formula	space group	method	resistivity at 300 K [μΩ cm]
TaW2MoSi8	Pmmm, No. 47	PBEsol	23.0
CaPt3P	I4mm, No. 107	r2SCAN	50.2